First-principles data

[r2SCAN on HSE06 geometries] diamond cubic Si [Fd-3m], Pt on Si's site next to Se on Si's site, charge +1, spin 1/2, about C1 symmetry, nucleus: Si with 1 Pt at 2.32 Å and 3 Si at 2.33 to 2.41 Å, 2.32 Å from the atom with the most spin (remark: sensitive to the k-mesh): net spin within the atom's Voronoi cell = 0.095 electrons
[rev-vdW-DF2] Mg substituting for Co at the coincidence interface of Si-terminated CoSi2(111) with two sheets of graphene, one solute atom per 1.10 nm², matched at 3:7 surface cells, rotated by 10.9°, graphene strained by 0.1% and 0.1% (remark: not checked against measurements; an idealized interface, with no sites tried inside the graphene; the solute relaxes over 1 Å off that site): segregation energy from its most stable form, off the lattice sites beside an empty Co site, in bulk CoSi2 (negative if bound) (most stable site) = -2.76 eV
[r2SCAN with a full core hole] amorphous phase of InGaZnO4 (270 K/ps quench), O atom (of a hydroxyl; neighbours Zn at 2.06 Å (which has 4 O), In at 2.11 Å (5 O), Zn at 2.26 Å (5 O); H at 0.978 Å; 0.98 Å from the defect) at interstitial H (charge +1; as a hydroxyl; nearest metals Zn at 2.2 Å, Ga at 2.4 Å, Zn at 2.6 Å, Zn at 2.7 Å and In at 2.7 Å) (remark: such values missed their lab check; a learned potential made the glass): O K-edge absorption onset shift relative to the same atom without the defect = 1.46 eV, O K-edge XANES centroid shift (same atom, with defect minus without) = 0.74 eV
[r2SCAN] diffusion of the interstitial B along the (011) twin boundary in C54 TiSi2, with a the shortest axis and c the longest (remark: not checked against measurements): segregation energy relative to the same defect in bulk TiSi2 (negative = favourable) = -0.09 eV
[optB86b-vdW on r2SCAN geometries] iridium monosilicide [Pnma, No. 62], vacancy-mediated K diffusion, at a Si lattice site with a paired Si vacancy, cell axes ordered b < a < c (remark: not checked against measurements; the whole cell distorts, so it may depend on the cell's size; an upper bound; activation energies built on it missed their lab check): diffusion barrier along [010] = 2.61 eV, upper bound on the 3D migration barrier = 3.23 eV, maximum saddle-point energy of the dopant-moving jumps, with the lowest dopant–vacancy pair as zero = 1.24 eV
[HSE06-D3(BJ)//r2SCAN+rVV10] β-Si3N4(0001) with 6.0 NH2 and 6.0 NH per nm², etch step (*N)2(*NH)Si(CH3) + HF(g) + H2O(g) → (*N)2SiF(CH3)···*NH2 + H2O(g) (HF adding across the Si-N back bond (to *NH), with H2O as the proton's relay), 1.50 nm² cell (remark: not checked against measurements; a proton is already shared or passed in the adsorbed state): co-adsorption energy of the two reactant molecules (negative if bound) = -1.28 eV
[r2SCAN+rVV10] CoCl2(10-14) with one added CoCl2 unit, added Co atom (originally bonded to 4 Cl) carrying 1 C2H5 (the surface has 1 Cl fewer), 1.49 nm² cell (remark: another spin state is close in energy): Bader charge q of the cobalt atom = 0.88 e, total Bader charge of the ligands = -0.02 e, outward atomic displacement of Co = 0.11 Å, shortest Co-surface bond distance, d_min = 2.17 Å, number of remaining Co–surface bonds = 3
[r2SCAN] amorphous Ga-Zn oxide (Ga:Zn = 1:1), O atom (bonded to 3 Ga; 3.84 Å from the defect) at interstitial H (charge -1; as H on metal; nearest metals Zn at 1.7 Å, Ga at 1.8 Å, Zn at 3.1 Å, Zn at 3.2 Å and Ga at 3.2 Å) (remark: such values missed their lab check; a learned potential made the glass; usually not the lowest form at this charge): nuclear quadrupole coupling constant C_Q of ¹⁷O = 5.16 MHz, EFG tensor asymmetry = 0.36